Q: What does r2SCAN give for a C dangling bond on a top-layer C_Si antisite back-bonded to three C atoms near the polar-face SiO₂/4H-SiC interface (model 4) (0.9 Å into the 4H-SiC from interface 1, the Si face, (0001), of 4H-SiC against SiO2, total charge 0, reaction: C• + H2O → C-OH + H) (remark: one path at one site in one model; not checked against measurements)?
A: The activation energy of the forward reaction is 2.27 eV, the activation energy of the reverse reaction is 0.71 eV and the reaction energy ΔE_r (E_FS − E_IS) is 1.56 eV.

Q: What does HISS give for a Si dangling bond (backed by three Si) near the interface of SiO2 on Si(001) (0.7 Å into the Si from interface 2, total charge 0, reaction: Si• + H2 → Si-H + H) (remark: one path at one site in one model; the released atom ends up bonded, not free; an end point may not be fully relaxed; more than one step, with one saddle converged; the same calculation in HSE06 missed its lab check)?
A: The activation energy of the forward reaction is 1.15 eV.

Task: estimate the r2SCAN result for an ordinary near-interfacial Si–Si bond in a SiO₂-on-Si₀.₇₅Ge₀.₂₅(001) stack (Si₀.₇₅Ge₀.₂₅ strained to a_∥ = a_Si) (1.6 Å into the Si0.75Ge0.25 from interface 1, total charge 0, reaction: among the atoms of Si-Si + H2O, a step that breaks Si-Si and O-H and forms Si-O, Si-H and Si-O) (remark: one path at one site in one model; a more direct path may be much lower; not checked against measurements).
Answer: activation energy of the forward reaction 2.31 eV and activation energy of the reverse reaction 2.04 eV

Q: What does HISS give for O vacancy near the amorphous SiO₂/amorphous InGaZnO₄ interface (model 2) (0.4 Å into the amorphous SiO2 from interface 1, total charge +2, reaction: H in the O vacancy + H on a nearby anion → the vacancy + H2) (remark: one path at one site in one model; not checked against measurements)?
A: The activation energy of the forward reaction is 1.96 eV, the activation energy of the reverse reaction is 0.01 eV and the reaction energy ΔE_r (E_FS − E_IS) is 1.95 eV.